[revTPSS] Cu3VS4 [I-42m], neutral V vacancy, 32-atom cell, from the pure elements (remark: doubtful: it includes the strain energy of another functional's geometry): formation energy E_f = 4.29 eV
[HSE06+D3(BJ)] Sn3Ge2Se10 [P-1], neutral tin interstitial (Sn_i), 30 atoms per supercell, pure elements as reference (remark: doubtful: it includes the strain energy of another functional's geometry): formation energy E_f = -0.47 eV
[DFT (PBEsol)] Y3ZnGa2 [P-3m1], neutral yttrium vacancy defect (VY) (next to 7 Ga and 1 Zn), 36 atoms per supercell, pure elements as reference: formation energy E_f = 1.93 eV
[r2SCAN meta-GGA] YSeF [P4/nmm], neutral Se vacancy, 24-atom cell, from the pure elements: formation energy E_f = 4.39 eV
[PET-MAD-S 1.6 (machine-learned potential)] Ti2PtSi2 [P4/mbm], neutral titanium vacancy defect (VTi), 30 atoms per supercell, pure elements as reference: formation energy E_f = 2.10 eV
[DFT (PBEsol)] Zr2O [P312], neutral oxygen vacancy defect (VO) (site 3 of 5), zirconium-rich, 36 atoms/cell: formation energy E_f = -0.74 eV
[rVV10] In3GaSe2S2 [P3m1], neutral gallium antisite on the selenium site (GaSe) (site 2 of 4), 48 atoms per supercell, pure elements as reference: formation energy E_f = 2.19 eV
[vdW-DF-cx] Ca3LaAl8 [R3m], neutral aluminum vacancy defect (VAl) (site 2 of 4), 48 atoms per supercell, pure elements as reference (remark: doubtful: it includes the strain energy of another functional's geometry): formation energy E_f = 1.56 eV